Simulation summary

Q: What does r2SCAN+D3(BJ)-ATM+SOC give for the PtCu$_2$ (10$\bar{1}$0) surface (P$\bar{3}$m1, trigonal) (film thickness 9.2 Å)?
A: The surface formation energy is 2.1 J/m^2.

Task: estimate the PET-MAD-S 1.6 (machine-learned potential) result for the RbCuFCl$_2$ (1 0 0) surface (I4/mcm, tetragonal) (film thickness 7.3 Å).
Answer: surface formation energy 0.3 J/m^2

Q: What does hybrid DFT (HSE06) give for the SrIrGe$_3$ (1 0 0) surface (I4mm, tetragonal) (film thickness 11.1 Å) (remark: doubtful: it includes the strain energy of another functional's geometry)?
A: The surface formation energy is 1.0 J/m^2.

Q: What does AM05 give for the Ba$_2$YNbO$_6$ (1 1 0) surface (Fm$\bar{3}$m, cubic) (film thickness 11.9 Å) (remark: doubtful: it includes the strain energy of another functional's geometry)?
A: The surface formation energy is 1.3 J/m^2.

Q: What does DFT (r2SCAN) give for the CdZn$_4$S$_5$ (1 0 0) surface (Imm2, orthorhombic) (film thickness 7.7 Å)?
A: The surface formation energy is 0.5 J/m^2.

Task: estimate the DFT (PBEsol) result for the NiIn$_3$ (1 0 0) surface (P4$_2$/mnm, tetragonal) (film thickness 13.5 Å).
Answer: surface formation energy 0.8 J/m^2

Task: estimate the N12 result for the Ti$_6$CoCu (1 0 0) surface (I4/mmm, tetragonal) (film thickness 8.4 Å) (remark: doubtful: it includes the strain energy of another functional's geometry).
Answer: surface formation energy 2.0 J/m^2

Task: estimate the hybrid DFT (HSE06) result for the BaPt$_3$As (1 0 0) surface (Cmcm, orthorhombic) (film thickness 12.7 Å) (remark: doubtful: it includes the strain energy of another functional's geometry).
Answer: surface formation energy 0.8 J/m^2

Q: What does DFT (r2SCAN) give for the TiNb (1 1 0) surface (P4/nmm, tetragonal) (film thickness 6.9 Å)?
A: The surface formation energy is 2.0 J/m^2.

Q: What does PET-OMAD-S (machine-learned potential) give for the MgY$_8$S$_4$ (1 0 1) surface (I4/m, tetragonal) (film thickness 11.0 Å)?
A: The surface formation energy is 1.1 J/m^2.

Q: What does hybrid DFT (HSE06) give for the Y$_4$Ga$_2$N (0 0 1) surface (I4/mmm, tetragonal) (film thickness 22.3 Å) (remark: doubtful: it includes the strain energy of another functional's geometry)?
A: The surface formation energy is 0.7 J/m^2.

Task: estimate the DFT (PBEsol) result for the Ta$_2$NbC$_3$ (0 0 1) surface (Cmcm, orthorhombic) (film thickness 8.9 Å).
Answer: surface formation energy 1.8 J/m^2

Q: What does DFT (r2SCAN) give for the ScSi (0 0 1) surface (Pnma, orthorhombic) (film thickness 7.9 Å)?
A: The surface formation energy is 1.9 J/m^2.

Task: estimate the WC result for the (001) surface of W2Pt4Ni3 (C2/m) (15.1 Å film) (remark: doubtful: it includes the strain energy of another functional's geometry).
Answer: surface formation energy 2.9 J/m^2

Q: What does hybrid DFT (HSE06) give for the (10-10) surface of Sc3MnAl3Si2 (P-62m) (11.4 Å film) (remark: not the ground state; doubtful: it includes the strain energy of another functional's geometry)?
A: The surface formation energy is 1.5 J/m^2.

Q: What does DFT (PBEsol) give for the VAlO$_3$ (0 1 0) surface (P2$_1$/m, monoclinic) (film thickness 12.2 Å) (remark: not the ground state; doubtful: the cell isn't fully relaxed)?
A: The surface formation energy is 1.3 J/m^2.

Task: estimate the vdW-DF2 result for the (100) surface of ScZrIn (I4mm) (8.2 Å film) (remark: doubtful: it includes the strain energy of another functional's geometry).
Answer: surface formation energy 1.2 J/m^2

Task: estimate the DFT (PBEsol) result for the Mg$_2$FeGa$_3$ (1 1 0) surface (Cmcm, orthorhombic) (film thickness 9.0 Å).
Answer: surface formation energy 1.0 J/m^2

Q: What does TM give for the RhAs (1 0 0) surface (Pnma, orthorhombic) (film thickness 14.1 Å) (remark: doubtful: it includes the strain energy of another functional's geometry)?
A: The surface formation energy is 1.9 J/m^2.

Q: What does HSE12 give for the ZnAlSbTe (11$\bar{2}$0) surface (R3m, rhombohedral) (film thickness 6.5 Å) (remark: doubtful: it includes the strain energy of another functional's geometry)?
A: The surface formation energy is 0.5 J/m^2.

Q: What does DFT (PBEsol) give for the RhSnTe (0 1 0) surface (P2$_1$/c, monoclinic) (film thickness 9.9 Å)?
A: The surface formation energy is 1.2 J/m^2.

Task: estimate the EAM (force field) result for the TiTa$_2$Mo (0 1 0) surface (Immm, orthorhombic) (film thickness 4.6 Å).
Answer: surface formation energy 1.9 J/m^2

Task: estimate the DFT (r2SCAN) result for the ZrZn$_2$Sb (1 0 0) surface (I$\bar{4}$m2, tetragonal) (film thickness 7.9 Å).
Answer: surface formation energy 1.2 J/m^2

Q: What does TM give for the LuFeNO (1 1 0) surface (P4/mmm, tetragonal) (film thickness 4.6 Å) (remark: doubtful: it includes the strain energy of another functional's geometry)?
A: The surface formation energy is 1.0 J/m^2.